Q: What does DFT-PBE give for a cubic GaV₄S₈(001) slab (film thickness 9.7 Å)?
A: The highest spin magnetic moment among all atomic sites is 1.339 μ_B.